Within r²SCAN+SOC, electrons in hexagonal BaZrSe3 in P63/mmc (remark: The undoped crystal's own electrons and holes change the coefficient by 10 μV/K or more up to 10¹⁹ per cm³ at 300 K, up to 10²⁰ at 600 K and up to 10²⁰ at 900 K, and the second set's often at heavier doping and lower temperature too. Those values, of which some even have their sign reversed, hang on the gap, and on giving electrons and holes the same relaxation time. r2SCAN can close a real gap. HSE06 gives these bands a gap of 0.02 eV) is found to have a maximum S²σ/τ at 300 K for abs(S) ≥ 100 μV/K of 6.3 ×10¹⁰ W/(m K² s).